Simulation summary

Formula  Symmetry  Theory  Result
Cs7GaAs2  Immm  r2SCAN  minimum plasma frequency over all directions 1.17 eV; ħω_p (largest principal component) 2.02 eV; plasma frequency along the a axis 1.40 eV; plasma frequency for light polarized along b 1.17 eV; ωp,c 2.02 eV; rms group velocity of electrons at the Fermi energy 3.67 10⁵ m/s
MnCu3  P4/mmm  r2SCAN  minimum plasma frequency over all directions 3.18 eV; ħω_p (largest principal component) 5.88 eV; plasma frequency along the a axis 5.88 eV; plasma frequency for light polarized along b 5.88 eV; ωp,c 3.18 eV; rms group velocity of electrons at the Fermi energy 5.85 10⁵ m/s
Sr14Ge11N6  Pmmn  r²SCAN+rVV10  minimum plasma frequency over all directions 0.17 eV; largest intraband plasma frequency 3.28 eV; rms group velocity of electrons at the Fermi energy 5.32 10⁵ m/s; resistivity scaling figure of merit ρ0 × λ 72.6 10⁻¹⁶ Ω m²; ρ0λ along the optimal transport axis 24.4 10⁻¹⁶ Ω m²; net transport spin polarization along the majority-spin direction 0.00 %
lithium carbide (LiC₆)  P6/mmm, No. 191  r2SCAN  minimum plasma frequency over all directions 2.79 eV; ħω_p (largest principal component) 6.94 eV; plasma frequency along the a axis 6.94 eV; plasma frequency for light polarized along b 6.94 eV; ωp,c 2.79 eV; rms group velocity of electrons at the Fermi energy 8.58 10⁵ m/s